Re₂LaB₂ (I4/mmm) was studied in DFT-LDA, where its V/N equals 16.5 Å^3/atom.

Within r2SCAN+D3(BJ), C₁₀H₂₀MgO₁₂ (P-1) is found to have a longest H bond length in the first coordination shell of 1.096 angstrom.

Within BEEF-vdW, Sn₃AgAu₃ (Cm) (remark: doubtful: it includes the strain energy of another functional's geometry) is found to have a heat of formation of 0.01 eV per atom.

Within TM, V5B6 (Cmmm) (-1.2% biaxial strain in the (001) plane) is found to have a near-Fermi-level density of states (DOS, window half-width ≈ 0.4 eV) of 0.362 states/eV per atom.

Within MACE-MPA-0 (machine-learned potential), GaCu₂Mn (F-43m) is found to have a V/N of 13.3 Å^3/atom.

Within optB88-vdW, NbVO₅ (P4/nmm) (+1.5% strain along [100], no Poisson relaxation) is found to have a hole effective mass m_h* harmonically averaged over directions of 2.284 m_e, a strain energy of 1.808 meV atom⁻¹ and a uniaxial stress σ (positive in tension) of 2.908 GPa.

LiYO₂ (P6₃/mmc) was studied in RS-DDH, where its calculated bandgap energy equals 5.89 eV.

SrZn4Sn (F-43m) was studied in DFT (r2SCAN), where its V/N equals 20.5 Å^3/atom.